Relaxed structures from a DFT study of a C vacancy near the interface of SiO2 on 4H-SiC(11-20)

They can include metastable forms and reference structures, such as a clean host or a free molecule. Learned potentials proposed many of the starting structures, and made any amorphous part.

A periodic cell (C79H4O57Si106, charge -2), relaxed in HSE06:
246
Lattice="10.6618 0 0 0 10.0772 0 0.455 0.5969 26.1351" pbc="T T T"
C 8.094 2.109 0.548
Si 2.791 0.137 0.626
C 2.822 2.068 0.587
C 6.398 9.513 0.613
Si 8.099 0.204 0.734
C 4.533 7.071 0.675
Si 6.324 7.614 0.68
Si 1.013 2.622 0.759
Si 6.32 2.717 0.795
C 0.917 4.521 0.791
C 6.321 4.588 0.845
Si 4.559 5.189 0.761
Si 9.906 5.345 0.812
C 10.034 7.216 0.755
C 1.066 9.506 0.761
Si 1.161 7.661 0.902
Si 5.429 0.137 2.173
Si 0.108 0.16 2.235
Si 3.679 2.655 2.199
Si 9.004 2.718 2.155
C 7.25 7.099 2.237
C 3.654 9.607 2.205
C 8.993 9.649 2.245
C 0.104 2.044 2.254
C 5.444 2.025 2.274
C 3.665 4.54 2.264
C 9.008 4.611 2.288
Si 1.891 5.149 2.305
Si 7.232 5.215 2.335
Si 3.699 7.703 2.265
Si 9.027 7.763 2.251
C 1.963 7.02 2.382
C 2.77 2.046 3.746
C 8.111 2.077 3.729
C 6.332 9.604 3.735
Si 2.777 0.154 3.763
Si 8.103 0.183 3.777
Si 0.988 2.666 3.799
Si 6.327 2.669 3.802
C 0.993 4.548 3.825
C 6.325 4.56 3.829
Si 4.553 5.187 3.807
Si 9.887 5.202 3.827
C 4.587 7.088 3.789
C 9.89 7.104 3.795
Si 1.012 7.707 3.835
Si 6.355 7.72 3.785
C 1.002 9.597 3.771
Si 0.104 0.154 5.322
Si 5.434 0.153 5.304
C 0.099 2.045 5.322
C 5.435 2.046 5.324
Si 3.655 2.668 5.309
Si 8.988 2.679 5.308
C 3.66 4.56 5.329
C 8.99 4.567 5.34
C 1.893 7.085 5.35
C 7.223 7.092 5.323
Si 3.67 7.709 5.33
Si 8.994 7.721 5.334
C 3.659 9.599 5.304
C 8.983 9.612 5.312
Si 1.885 5.189 5.352
Si 7.214 5.194 5.358
C 2.762 2.046 6.839
C 8.092 2.052 6.842
C 6.316 9.601 6.844
Si 8.092 0.158 6.862
Si 0.985 2.671 6.871
Si 6.315 2.67 6.874
C 0.991 4.559 6.868
C 6.321 4.56 6.876
Si 4.547 5.19 6.877
Si 9.879 5.195 6.878
C 4.55 7.086 6.859
C 9.879 7.092 6.859
Si 0.995 7.713 6.877
Si 6.323 7.712 6.867
C 0.985 9.601 6.853
Si 2.764 10.227 6.862
C 5.422 2.045 8.399
C 10.751 2.049 8.397
Si 3.644 2.666 8.397
Si 8.977 2.674 8.401
C 3.656 4.557 8.396
C 8.986 4.562 8.394
Si 1.881 5.194 8.41
Si 7.211 5.192 8.417
C 1.875 7.088 8.387
C 7.207 7.087 8.393
Si 3.65 7.704 8.41
Si 8.982 7.714 8.406
C 3.643 9.595 8.397
C 8.972 9.604 8.394
Si 5.419 10.227 8.405
Si 10.752 10.233 8.406
C 2.749 2.034 9.911
C 8.078 2.049 9.928
C 0.995 4.558 9.924
C 6.325 4.555 9.939
Si 4.549 5.183 9.948
Si 9.884 5.194 9.934
C 4.538 7.076 9.93
C 9.868 7.091 9.924
Si 0.985 7.715 9.939
Si 6.306 7.705 9.942
C 0.965 9.606 9.932
C 6.297 9.597 9.936
Si 8.072 10.232 9.948
Si 0.974 2.672 9.955
Si 6.304 2.667 9.957
Si 2.747 10.216 9.962
C 9.001 4.561 11.45
C 1.88 7.086 11.411
C 5.409 2.037 11.483
C 10.732 2.069 11.493
Si 3.63 2.644 11.462
Si 8.966 2.675 11.477
C 3.671 4.532 11.462
Si 1.904 5.205 11.463
Si 7.223 5.187 11.482
C 7.196 7.086 11.46
Si 3.644 7.684 11.499
Si 8.97 7.725 11.468
C 3.631 9.573 11.498
C 8.941 9.615 11.478
Si 5.394 10.219 11.5
Si 10.735 10.234 11.494
C 2.694 1.975 12.922
C 8.045 2.04 13.018
Si 1.006 2.756 13.031
C 6.369 4.54 13.027
C 1.084 4.657 13.023
Si 4.584 5.132 13.021
Si 9.943 5.239 12.953
C 4.548 7.02 13.002
C 9.846 7.106 12.964
Si 1.003 7.651 13.036
Si 6.288 7.719 13.001
C 0.935 9.583 12.992
C 6.237 9.605 13.045
Si 6.275 2.639 13.063
Si 2.699 10.133 13.079
Si 8.044 10.215 13.057
Si 3.504 2.598 14.437
Si 8.97 2.773 14.433
C 10.701 2.104 14.515
C 9.054 4.648 14.474
Si 7.291 5.303 14.501
Si 2.131 5.686 14.524
C 7.233 7.165 14.517
Si 8.993 7.721 14.514
C 9.033 9.574 14.532
Si 10.755 10.272 14.514
C 5.269 1.959 14.564
C 3.739 4.462 14.558
Si 5.25 10.123 14.647
Si 3.693 7.464 14.668
C 3.474 9.371 14.664
H 8.517 9.932 15.431
H 2.822 2.111 15.647
O 1.047 5.43 15.726
O 5.462 2.636 15.831
O 6.16 9.455 15.845
O 0.913 9.889 15.837
O 0.383 2.606 15.853
Si 4.998 4.232 15.939
O 6.461 4.943 15.855
Si 10.095 5.429 15.858
O 9.642 6.995 15.858
O 4.815 7.217 15.895
O 8.509 2.412 15.985
Si 6.313 7.826 16.015
Si 2.445 9.569 16.364
Si 9.785 2.914 16.878
O 2.079 8.067 17.12
O 9.761 4.524 17.178
O 3.118 0.418 17.392
O 4.415 4.54 17.409
O 7.007 7.564 17.469
O 9.81 2.155 18.272
Si 1.992 7.951 18.722
Si 4.669 4.182 18.941
Si 7.245 8.211 18.933
O 8.731 8.869 18.993
O 4.284 2.66 19.246
O 6.006 9.235 19.201
O 3.533 8.064 19.264
O 0.774 8.907 19.299
O 6.221 4.339 19.354
O 1.628 6.528 19.486
Si 9.434 2.147 19.828
O 3.809 5.135 19.896
Si 4.572 9.076 19.938
Si 10 9.23 19.952
O 7.88 2.466 20.099
O 3.726 10.39 20.122
O 1.843 2.228 20.185
O 7.194 7.151 20.155
Si 3.399 1.831 20.274
O 9.857 0.704 20.362
Si 7.012 3.717 20.616
Si 2.533 5.789 20.611
O 10.22 3.265 20.676
Si 1.053 3.153 21.241
O 1.651 4.641 21.338
O 7.863 4.921 21.266
O 9.839 8.507 21.396
O 4.899 8.577 21.451
Si 7.228 6.371 21.563
O 3.745 2.152 21.835
O 6.04 3.261 21.805
O 3.105 6.688 21.852
O 5.739 6.273 22.222
Si 4.505 7.323 22.363
Si 5.08 2.339 22.683
O 1.052 2.448 22.719
O 8.168 7.06 22.685
Si 9.032 8.415 22.779
O 5.87 0.976 23.021
O 8.004 9.618 23.123
Si 7.175 0.674 23.925
O 4.38 7.821 23.91
O 8.077 2.024 23.975
O 10.132 8.309 23.973
O 4.635 3.01 24.079
Si 0.876 3.175 24.142
O 10.038 3.775 24.082
O 2.248 4.046 24.362
O 7.591 4.553 24.472
Si 8.646 3.301 24.781
Si 3.655 3.687 25.142
Si 3.947 8.314 25.373
Si 10.29 8.975 25.423
O 6.475 10.452 25.389
Si 7.754 5.782 25.54
O 7.428 7.399 25.491
O 3.856 9.954 25.492
O 0.788 2.452 25.6
O 4.294 5.117 25.583
O 0.955 9.945 25.556
O 9.141 10.106 25.557
O 9.362 5.641 25.715
O 2.454 7.729 25.718
H 6.012 2.872 25.765
H 1.895 5.525 26.059

A periodic cell (C159H8O114Si212, charge +2), relaxed in HSE06:
493
Lattice="10.6618 10.0772 0 -10.6618 10.0772 0 0.455 0.5969 26.1351" pbc="T T T"
C -2.56 12.195 0.546
C 8.1 12.188 0.542
C -4.25 9.525 0.639
C 6.418 9.517 0.63
Si -7.858 10.23 0.634
Si 2.799 10.237 0.636
C -7.832 12.154 0.594
C 2.831 12.156 0.591
Si 4.571 5.194 0.735
C -6.112 7.077 0.668
C 4.555 7.082 0.67
Si -4.321 7.623 0.678
Si 6.348 7.62 0.678
Si -2.548 10.292 0.739
Si 8.119 10.286 0.732
Si 4.573 15.266 0.735
Si 1.027 2.635 0.788
C 0.935 4.531 0.788
C -4.326 4.595 0.837
Si -0.74 5.351 0.797
C -0.608 7.221 0.754
C -9.577 9.514 0.765
C 1.079 9.516 0.759
Si 1.028 12.714 0.774
Si -4.332 12.808 0.787
Si 6.329 12.802 0.786
C 0.938 14.609 0.791
C -4.327 14.677 0.838
Si -0.736 15.431 0.802
C -0.608 17.3 0.751
Si 1.179 7.671 0.891
Si 1.178 17.747 0.903
Si -1.64 2.725 2.145
Si -1.638 12.807 2.147
Si 0.13 0.169 2.235
C -3.39 7.107 2.233
C 7.278 7.106 2.235
Si -1.614 7.771 2.24
C -6.985 9.614 2.207
C 3.675 9.616 2.205
C -1.645 9.658 2.244
C 9.019 9.656 2.244
Si -5.212 10.224 2.179
Si 0.127 10.249 2.229
Si 5.451 10.222 2.172
Si -6.961 12.743 2.191
Si 3.7 12.743 2.191
Si -1.609 17.847 2.244
C 0.121 2.052 2.275
C 3.687 4.55 2.25
C -1.635 4.616 2.277
Si -3.411 5.223 2.32
Si 1.915 5.16 2.289
Si -6.941 7.711 2.257
Si 3.723 7.713 2.254
C -5.199 12.112 2.272
C 0.123 12.132 2.268
C 5.462 12.11 2.271
C 3.686 14.626 2.253
C -1.63 14.697 2.284
Si 1.915 15.237 2.298
Si -3.407 15.301 2.322
C 1.989 7.03 2.37
C 1.987 17.106 2.386
C -4.303 9.614 3.738
C 6.361 9.612 3.735
C -7.866 12.132 3.744
C 2.795 12.134 3.746
C -2.524 12.164 3.73
C 8.134 12.16 3.728
Si 1.015 2.675 3.797
C -4.312 4.568 3.822
C 1.018 4.556 3.815
Si -0.749 5.209 3.805
Si 4.584 5.196 3.781
C -6.048 7.095 3.783
C -0.743 7.111 3.784
C 4.62 7.096 3.775
Si -4.282 7.73 3.77
Si 1.038 7.717 3.81
Si 6.386 7.729 3.771
C -9.631 9.604 3.775
C 1.03 9.608 3.766
Si -7.859 10.24 3.754
Si 2.802 10.243 3.75
Si -2.533 10.272 3.766
Si 8.13 10.268 3.767
Si -4.306 12.757 3.789
Si 1.016 12.756 3.796
Si 6.353 12.755 3.788
C -4.308 14.647 3.824
C 1.021 14.636 3.829
Si -0.745 15.289 3.815
Si 4.58 15.274 3.787
C -0.74 17.189 3.796
Si 1.04 17.793 3.833
C 0.129 2.05 5.326
Si -1.643 2.686 5.29
C -1.643 4.573 5.328
C 3.692 4.567 5.313
Si -3.417 5.203 5.335
Si 1.919 5.198 5.321
C -3.407 7.099 5.314
C 1.93 7.093 5.325
C 7.263 7.1 5.32
Si -6.96 7.718 5.312
Si -1.638 7.73 5.306
Si 3.706 7.719 5.295
C -6.969 9.607 5.299
C -1.645 9.622 5.303
C 3.693 9.609 5.295
C 9.018 9.619 5.311
Si -10.525 10.238 5.311
Si -5.196 10.24 5.289
Si 0.135 10.245 5.302
Si 5.468 10.24 5.285
C -5.194 12.132 5.322
C 0.132 12.134 5.33
C 5.466 12.131 5.322
Si -6.972 12.754 5.288
Si -1.64 12.769 5.294
Si 3.689 12.757 5.292
C 3.691 14.646 5.325
C -1.636 14.655 5.341
Si -3.411 15.282 5.339
Si 1.919 15.277 5.343
Si -1.631 17.807 5.325
C 1.926 17.171 5.36
Si 1.022 2.674 6.849
C 1.024 4.562 6.849
Si -0.747 5.202 6.843
Si 4.589 5.198 6.838
C -0.743 7.099 6.837
C 4.596 7.093 6.827
Si -4.304 7.722 6.84
Si 1.032 7.723 6.825
Si 6.367 7.721 6.844
C -4.306 9.61 6.836
C 1.025 9.613 6.844
C 6.356 9.61 6.837
Si -7.859 10.235 6.836
Si -2.532 10.248 6.834
Si 2.802 10.242 6.828
Si 8.131 10.243 6.843
C -7.862 12.128 6.829
C -2.528 12.141 6.842
C 2.801 12.135 6.838
C 8.128 12.136 6.84
C -4.306 4.569 6.87
C -6.077 7.094 6.85
C -9.636 9.607 6.858
Si -4.306 12.759 6.853
Si 1.025 12.762 6.86
Si 6.353 12.759 6.851
C -4.299 14.648 6.87
C 1.03 14.648 6.881
Si -0.743 15.284 6.866
Si 4.583 15.278 6.854
C -0.742 17.179 6.871
Si 1.034 17.797 6.877
C 1.929 7.092 8.333
Si 3.7 7.715 8.34
C 0.127 2.049 8.392
Si -1.644 2.679 8.376
C -1.639 4.566 8.378
C 3.697 4.561 8.37
Si -3.41 5.202 8.387
Si 1.924 5.194 8.357
C -3.408 7.096 8.376
C 7.256 7.098 8.395
Si -6.963 7.715 8.382
Si -1.64 7.724 8.354
C -6.97 9.6 8.382
C -1.639 9.614 8.373
C 3.692 9.606 8.374
C 9.014 9.612 8.393
Si -5.193 10.236 8.376
Si 5.466 10.242 8.369
Si 0.132 10.252 8.373
C -5.193 12.13 8.396
C 0.136 12.142 8.408
C 5.465 12.136 8.397
Si -6.973 12.747 8.36
Si -1.639 12.766 8.381
Si 3.69 12.76 8.37
C 3.697 14.647 8.4
C -1.63 14.653 8.401
Si -3.404 15.279 8.394
Si 1.921 15.28 8.409
C 1.916 17.174 8.421
Si -1.636 17.801 8.399
Si 0.131 20.313 8.388
Si 1.023 7.725 9.821
Si 1.019 2.663 9.917
C 1.032 4.549 9.886
C -4.287 4.573 9.94
Si -0.733 5.195 9.884
Si 4.601 5.182 9.89
C -6.055 7.089 9.912
C -0.733 7.093 9.871
C 4.604 7.08 9.861
Si -4.277 7.72 9.911
Si 6.358 7.72 9.916
C -9.653 9.608 9.941
C -4.295 9.607 9.921
C 1.023 9.617 9.917
C 6.346 9.611 9.92
Si -7.867 10.221 9.914
Si -2.52 10.245 9.905
Si 2.795 10.241 9.896
Si 8.122 10.242 9.922
C -7.87 12.11 9.887
C -2.525 12.137 9.927
C 2.799 12.132 9.91
C 8.126 12.137 9.931
Si -4.303 12.753 9.93
Si 1.024 12.768 9.946
Si 6.356 12.763 9.928
C -4.288 14.642 9.932
Si -0.745 15.287 9.931
Si 4.597 15.276 9.927
C 1.035 14.654 9.957
C -0.771 17.182 9.963
Si 1.02 17.798 9.952
C 1.93 7.073 11.271
Si 3.681 7.675 11.341
C 3.711 4.52 11.411
C -1.599 4.574 11.442
Si 1.955 5.175 11.371
C -3.331 7.098 11.445
Si -6.941 7.702 11.437
Si -1.559 7.734 11.407
C -1.615 9.618 11.447
Si 5.444 10.253 11.433
Si -6.977 12.72 11.404
Si 3.689 12.761 11.428
C 0.116 2.06 11.488
Si -1.645 2.683 11.46
Si -3.376 5.202 11.457
C 7.167 7.106 11.518
C -6.966 9.586 11.457
C 3.684 9.581 11.451
C 8.979 9.621 11.482
Si -5.198 10.235 11.452
Si 0.151 10.256 11.463
C -5.196 12.127 11.478
C 5.46 12.143 11.482
C 0.13 12.153 11.521
Si -1.647 12.773 11.459
C 3.711 14.639 11.477
C -1.626 14.662 11.465
Si -3.413 15.282 11.467
Si 1.936 15.289 11.486
C 1.931 17.179 11.484
Si -1.674 17.809 11.505
Si 0.113 20.317 11.475
Si 1.245 7.721 12.836
Si -0.636 5.235 12.904
C -5.965 7.035 12.909
C -0.573 7.118 12.946
Si 2.793 10.244 12.935
C -7.902 12.074 12.888
C 2.76 12.096 12.925
Si 1.05 2.69 13.002
C -4.24 4.576 13.035
C 1.134 4.585 12.96
Si 4.605 5.096 12.953
C 4.31 6.965 12.954
Si -4.223 7.735 12.951
Si 6.177 7.729 13.041
C -4.311 9.616 12.986
C 1.082 9.592 13.043
C 6.244 9.632 13.003
Si -7.883 10.202 12.984
Si -2.543 10.244 12.961
Si 8.068 10.231 13.016
C -2.554 12.13 12.994
C 8.1 12.145 13.037
Si -4.315 12.752 13.031
Si 6.343 12.772 13.032
C -4.273 14.647 13.014
Si 4.627 15.241 13.011
Si -0.728 15.313 12.987
C -0.748 17.198 13.046
Si 1.061 17.82 13.032
C 0.996 19.694 13.018
Si 1.027 12.814 13.059
C 1.084 14.705 13.062
C 2.888 7.028 13.809
Si 2.245 5.291 14.323
Si -6.765 7.68 14.405
Si -1.545 7.771 14.39
C -1.597 9.591 14.435
O 3.704 9.627 14.431
Si -7.047 12.582 14.41
Si 3.557 12.715 14.442
Si -1.617 2.784 14.456
C 3.813 4.372 14.53
C -1.504 4.702 14.472
Si -3.307 5.314 14.502
C -3.279 7.169 14.518
C -6.915 9.517 14.49
C 8.97 9.578 14.504
Si 10.705 10.226 14.519
Si 0.1 10.26 14.524
Si 5.414 10.265 14.529
Si -1.677 12.818 14.452
C -1.656 14.702 14.494
Si -3.421 15.392 14.519
C 2.101 17.295 14.54
C 0.109 2.068 14.561
C 7.132 7.192 14.558
Si -5.173 10.2 14.574
C -5.25 12.079 14.562
C 0.091 12.145 14.596
C 5.325 12.128 14.551
C 3.738 14.592 14.596
Si 1.989 15.425 14.609
Si -1.715 17.793 14.562
Si 3.231 8.045 15.226
H -2.118 9.913 15.344
H 8.496 9.977 15.409
O 1.236 5.469 15.608
H -7.727 12.073 15.615
H 2.874 12.182 15.64
O -0.513 7.172 15.731
O -5.818 7.262 15.713
O -4.178 4.992 15.842
Si -0.383 5.412 15.794
O -7.562 9.467 15.803
O -4.396 9.463 15.823
O 6.069 9.545 15.816
O 5.484 12.76 15.845
O 0.933 15.182 15.82
O 0.469 2.61 15.881
O -5.133 12.724 15.859
O -4.286 15.107 15.878
Si -0.675 15.409 15.928
O -1.047 17.006 15.88
O 0.59 19.561 15.861
O 4.56 7.569 16.026
Si -4.292 7.828 15.981
Si 6.193 7.899 16.036
O 0.627 9.609 15.966
O -2.162 12.395 15.975
O 0.373 12.543 15.976
O 8.587 12.583 16.022
Si -5.674 14.285 15.989
Si 5.023 14.364 15.986
Si 1.81 18.497 15.969
Si 1.042 8.082 16.279
Si -0.785 2.965 16.922
Si -0.938 12.885 16.952
O -0.72 4.608 17.148
O -1.058 14.5 17.223
O 4.284 4.569 17.384
O -3.623 7.487 17.419
O 6.903 7.573 17.442
O 4.384 14.678 17.412
O 1.668 17.708 17.355
O 1.014 7.441 17.725
O -0.772 2.272 18.334
O -0.9 12.143 18.35
Si -3.489 8.115 18.932
Si 4.416 4.366 18.983
Si 7.082 8.179 18.952
O -2.079 8.929 19.001
O 8.489 8.979 18.991
Si 4.509 14.388 18.994
Si 1.658 17.938 18.956
O 3.101 8.131 19.078
O -4.846 8.969 19.101
O 5.705 9.013 19.145
Si 1.517 7.85 19.222
O -7.458 8.18 19.275
O 4.003 12.906 19.297
O -6.826 13.011 19.347
O 0.513 19.039 19.269
O -4.696 14.53 19.391
O 6.056 14.497 19.405
O 0.567 9.103 19.571
O -6.779 10.547 19.627
O 3.634 10.46 19.645
O 3.565 5.466 19.785
Si 4.246 9.01 19.832
O 3.631 15.434 19.818
Si -1.302 2.225 19.864
Si -6.26 9.067 19.871
Si -1.392 12.287 19.889
O -2.938 12.7 19.947
O 1.329 16.631 19.854
O 7.807 12.674 19.961
Si -0.905 19.362 19.977
Si -0.947 9.328 20.113
O 1.295 6.629 20.243
O -3.421 7.087 20.16
O 7.184 7.137 20.16
O 1.681 1.876 20.328
Si -7.372 11.85 20.293
Si 3.274 11.867 20.27
O 1.692 12.156 20.259
O 9.635 10.826 20.381
O -1.172 10.848 20.544
Si 6.876 13.808 20.619
Si -3.846 13.854 20.594
O -0.529 13.351 20.729
O -0.472 3.234 20.798
Si 2.405 15.843 20.784
Si 2.433 5.689 20.924
O -2.934 4.876 21.348
Si 0.952 13.127 21.318
O -2.948 14.984 21.291
Si 0.996 2.911 21.368
O 1.803 4.307 21.411
O 4.379 8.559 21.368
O -6.058 8.684 21.422
O 1.691 14.555 21.416
O -0.957 18.593 21.382
O -1.054 8.479 21.456
Si -3.495 6.359 21.606
Si -3.46 16.472 21.597
O 5.876 13.23 21.715
O -4.832 13.304 21.72
O -6.953 11.908 21.844
O 3.713 11.898 21.816
O 3.008 16.737 21.992
O -5.029 6.377 22.13
O 3.087 6.435 22.194
O 5.702 6.425 22.194
Si 4.401 7.343 22.436
Si -6.263 7.396 22.382
Si -5.653 12.325 22.685
Si 5.014 12.282 22.676
O -2.485 17.093 22.715
O 1 2.257 22.849
O -2.587 6.992 22.778
O 0.991 12.426 22.782
Si -1.657 18.472 22.826
Si -1.741 8.358 22.899
O -4.777 11.038 23.035
O 5.87 10.979 23.031
O -2.747 9.56 23.227
O 7.971 9.579 23.164
O -6.265 7.891 23.913
O 4.431 7.941 23.924
O -0.558 8.28 24.001
Si 7.174 10.737 23.958
Si -3.498 10.766 23.981
O -2.582 12.105 23.968
O 8.053 12.1 23.959
O 4.564 13.027 24.023
O -6.1 13.056 24.037
O -0.508 18.395 23.965
O -0.627 3.751 24.079
O -0.622 13.856 24.084
Si 0.848 3.113 24.209
Si 0.858 13.223 24.181
O 2.211 4.002 24.371
O 2.233 14.095 24.358
O -3.071 4.553 24.468
O -3.066 14.639 24.465
Si -2.027 3.294 24.775
Si -2.015 13.384 24.781
Si 3.638 3.68 25.14
Si 3.652 13.747 25.13
Si -6.704 8.346 25.39
Si 3.968 8.364 25.4
Si -0.365 8.983 25.434
O -4.198 10.511 25.441
O 6.477 10.467 25.419
Si -0.352 19.063 25.421
Si -2.891 5.787 25.532
O -3.211 7.407 25.493
O 7.452 7.41 25.486
O -6.792 9.981 25.498
O 3.874 9.997 25.503
O 9.151 10.111 25.548
Si -2.89 15.868 25.534
O 4.302 5.11 25.558
O 0.965 9.952 25.552
O -1.515 10.116 25.559
O 0.771 12.529 25.644
O 4.319 15.173 25.554
O 0.972 20.035 25.56
O 0.752 2.442 25.677
O -1.282 5.643 25.699
O 2.481 7.75 25.709
O -1.283 15.723 25.709
O 2.473 17.817 25.721
H -4.653 12.979 25.757
H 6.009 12.963 25.757
H 1.912 5.524 26.05
H 1.919 15.606 26.057
